First-principles data

compound, space group, case, theory, remark, relative energy vs. the Cm ordering with 37% heteroatomic pairs [meV per atom]
Fr5BrClI3, P1, P1 order with 40% unlike pairs, HSE06, doubtful: it includes the strain energy of another functional's geometry, -0.236